DFT results

crystal & symmetry & functional & result \\
\hline
CaIr$_4$Ge$_6$ & I$\bar{4}$2m & DFT-r2SCAN & Ca 3d contribution to N(E$_F$) in states per eV per Ca atom 0.085; Ir 5d contribution to N(E$_F$) in states per eV per Ir atom 0.14; Ge 4s contribution to N(E$_F$) in states per eV per Ge atom 0.016; Ge 4p contribution to N(E$_F$) in states per eV per Ge atom 0.14 \\
Ba$_6$Pb$_2$NF & Fm$\bar{3}$m & r²SCAN+rVV10 & 2p-projected electron count per N site in the occupied bands 4.8; occupied N 2p band centre relative to E$_F$ -2.30 eV; 2p-projected electron count per F site in the occupied bands 5.7; occupied F 2p band centre relative to E$_F$ -7.48 eV \\
BaRhH$_3$ & C222$_1$ & DFT-r2SCAN & splitting of the top two valence bands 0.00 eV \\
C$_5$H$_3$BrO$_2$ & Pna2$_1$ & r²SCAN+rVV10 & mean Bader atomic volume of carbon 9.4 Å³; mean Bader atomic volume of hydrogen 5.9 Å³; mean Bader atomic volume of oxygen 15.7 Å³; mean Bader atomic volume of bromine 33.5 Å³ \\
BaPtS$_2$ & Cmcm & r²SCAN+rVV10 & electron effective mass along [001] 0.42 m_e; electron effective mass m$_e$* along the a direction 0.86 m_e; effective electron mass in the b direction 0.92 m_e \\
Ag$_4$AuF$_5$ & Immm & DFT-r2SCAN & Ag 4d contribution to N(E$_F$) in states per eV per Ag atom 0.11; Au 5d contribution to N(E$_F$) in states per eV per Au atom 0.082; F 2p contribution to N(E$_F$) in states per eV per F atom 0.056 \\
La$_4$Sb$_3$S & P2/c & r²SCAN+rVV10 & DOS(E$_F$) 0.30 per eV per atom \\
C$_{12}$H$_8$Br$_2$O$_4$S$_2$ & C2/c & r²SCAN+rVV10 & 3p-projected electron count per S site in the occupied bands 3.7; band center ε_3p − E$_{VBM}$ of occupied S states -4.58 eV; 4p-projected electron count per Br site in the occupied bands 4.9; band center ε_4p − E$_{VBM}$ of occupied Br states -4.17 eV \\